- L21 InZrPd<sub>2</sub>: r2SCAN Pd RMS displacement per axis at 0 K 0.047 angstrom, Zr RMS displacement per axis at 0 K 0.039 angstrom, In RMS displacement per axis at 0 K 0.039 angstrom